Crystal & Symmetry & Theory & Result \\
\hline
CrMg6O8Zn & P4/mmm, tetragonal & r2SCAN+U & wavelength (dip in reflectance) 740 nm; reflectance (dip in reflectance) 3 % \\
calcium orthogermanate (Ca2GeO4) & Fddd, orthorhombic & DFT (r2SCAN) & electron effective mass 0.44 m_e \\
I6NaSc2 & P-31c, trigonal & r2SCAN+rVV10 & quadrupole coupling size (I) 297 MHz; highest NQR line (I) 85.0 MHz \\
CrK2O4Sc & P2/m, monoclinic & hybrid DFT (HSE06) & computed least direct gap 4.70 eV \\
Pd15PtZn4 & P4/mmm & DFT (r2SCAN) & resistivity times mean free path along worst axis 10.2 ×10⁻¹⁶ Ω m² \\
S4TeZr & P2/m, monoclinic & r2SCAN+rVV10 & electron effective mass 0.56 m_e \\
La4SeSnTe2 & P2/m, monoclinic & r2SCAN+rVV10 & resistivity times mean free path along worst axis 28.9 ×10⁻¹⁶ Ω m² \\
K5O2PtTe & P4/mmm, tetragonal & r2SCAN+rVV10 shifted to the HSE06 gap & refractive index at 589 nm (across c) 1.87; refractive index at 589 nm (along c) 2.05 \\
Ir3Mg2Sn & P-3m1, trigonal & DFT (r2SCAN) & states at Fermi level with spin-orbit coupling 0.19 per eV per atom \\
Ge3Mo5 & I4/mcm, tetragonal & DFT (r2SCAN) & mean interband ε2 from 800 to 2500 nm 60 \\
HfIn3Pd4 & I4/mmm, tetragonal & DFT (r2SCAN) & states at the Fermi level per eV per atom of its element (Hf 5d) 0.40; states at the Fermi level per eV per atom of its element (Pd 4d) 0.13; states at the Fermi level per eV per atom of its element (In 5s) 0.038; states at the Fermi level per eV per atom of its element (In 5p) 0.22 \\
AuCuF4 & P-1, triclinic & DFT (r2SCAN) & electron mass (at 7° from [01−1]) 2.0 m_e; electron mass (at 9° from [1−1−1]) 4.0 m_e; electron mass (at 22° from [110]) 43 m_e \\
KAuThTe3 & Cmcm & r2SCAN+rVV10 & electrons per atom (filled shells, K 3p) 6.0; band centre from the valence band top (filled shells, K 3p) -14.18 eV; electrons per atom (filled shells, Au 5d) 9.7; band centre from the valence band top (filled shells, Au 5d) -4.03 eV; electrons per atom (filled shells, Th 6d) 2.5; electrons per atom (filled shells, Th 5f) 0.6 \\
PdTeICl & P-1 & r2SCAN+rVV10 & field gradient Vzz (Cl) 21.0 ×10²¹ V/m²; field gradient's asymmetry (Cl) 0.17; quadrupole coupling size (Cl) 41.5 MHz; highest NQR line (Cl) 20.9 MHz \\
ClF2PbRb & Cmcm, orthorhombic & DFT (r2SCAN) & electrons per atom (filled shells, Cl 3p) 5.7; band centre from the valence band top (filled shells, Cl 3p) -0.40 eV; electrons per atom (filled shells, F 2p) 5.6; band centre from the valence band top (filled shells, F 2p) -2.72 eV \\
CuGaPt2Sr & I-4m2, tetragonal & DFT (r2SCAN) & reflectance (450 nm) 50 %; reflectance (550 nm) 50 %; reflectance (633 nm) 50 %; reflectance (650 nm) 50 % \\